Task: estimate the one-shot HSE06 on r2SCAN+rVV10 orbitals and geometries result for a T-phase (P42/nmc) Hf0.5Zr0.5O2 (100) film with 16 layers of metal ions and vacuum on both sides (indexed on a 3.6 × 3.6 × 5.2 Å cell, Hf and Zr in alternate planes, bare) (remark: not checked against measurements).
Answer: E_surf (mean of both faces) 1.26 J/m², energy measured from that of the bulk P21/c monoclinic structure 308.1 meV per cation and bulk energy of the parent phase with respect to monoclinic P21/c bulk 125.5 meV per cation

Task: estimate the HSE06 on r2SCAN+rVV10 geometries result for a free-standing (101) film of 8 cation layers cut from polar orthorhombic (Pca21) ZrO2 (polar axis c, at -1.5% biaxial strain, with 1 × (OH⁻ added on the positive face and H⁺ added on the negative face) per 36 Å² cell) (remark: not checked against measurements).
Answer: E_surf (mean of both faces, relative to the equally strained crystal and free H2O at 0 K) 1.10 J/m², energy relative to the bulk monoclinic (P21/c) phase without strain and free H2O at 0 K 388.7 meV per cation and ΔE_bulk of the parent crystal at the same strain vs. the strain-free m-phase (P21/c) 78.8 meV per cation

Task: estimate the one-shot HSE06 on r2SCAN+rVV10 orbitals and geometries result for a substrate-free HfO2 film with a thickness of 8 cation layers, cut parallel to the (011) plane of the polar Pca21 crystal (polar axis c, at -1.5% biaxial strain, with 1 × (OH⁻ added on the positive face and H⁺ added on the negative face) per 36 Å² cell) (remark: not checked against measurements).
Answer: E_surf (mean of both faces, relative to the equally strained crystal and free H2O at 0 K) 1.11 J/m², energy relative to the bulk monoclinic (P21/c) phase without strain and free H2O at 0 K 405.5 meV per cation and ΔE_bulk of the parent crystal at the same strain vs. the strain-free m-phase (P21/c) 93.2 meV per cation